DFT results

When tetragonal ordered Zn0.5Cd0.5Se (P-4m2, #115) is calculated with SCAN (remark: doubtful: it includes the strain energy of another functional's geometry), the formation energy from the elements is -0.72 eV per atom.

We ran DFT (r2SCAN) on monoclinic ordered Rb0.75Li0.25I2 (Cm, #8) and found that its average volume per atom is 49.7 Å3/atom.

When MgCdTe2 (I-42d) is calculated with DFT (r2SCAN), the C33 is 50.46 GPa, the C44 is 19.42 GPa, the νH is 0.341, the longitudinal sound speed in the polycrystalline material is 3.489 km/s, the transverse acoustic velocity vT in polycrystalline form is 1.713 km/s and the elastic-constant Debye temperature TD is 175.9 K.

We ran DFT (r2SCAN) on tetragonal YZr2N3 (I4/mmm, #139) (remark: without LO-TO splitting) and found that its highest Γ-point phonon frequency is 499 cm⁻¹.